First-principles data

Cl6H2Re in C2/c by r²SCAN+rVV10 -> unsigned quadrupole coupling constant (QCC) of H 0.152 MHz, highest nuclear quadrupole resonance frequency of hydrogen 0.114 MHz